Calculated properties

r2SCAN predicts that an O atom (bonded to 1 In, 1 Ga and 2 Zn; 3.23 Å from the defect) at an O vacancy holding one H (charge -1; as H on metal; the missing O was bonded to 1 In, 1 Ga and 1 Zn; nearest metals In at 1.5 Å, Ga at 1.6 Å, Ga at 2.6 Å, Ga at 3.5 Å and Ga at 3.6 Å) in a-InGaZnO4 (remark: not checked against measurements; a learned potential made the glass; the structure isn't a minimum in HSE06; metals trap two of the electrons, and in HSE06 such forms are almost never as stable as charge +1; without the cell's charged background, about 0.2 eV higher per unit of positive charge; with the core hole its sign may differ) has an initial-state ΔBE(O 1s) vs. the O mean in the defect-free film of 0.57 eV and an O 1s binding energy shift without final-state effects, relative to the same atom in the absence of the defect of -0.18 eV.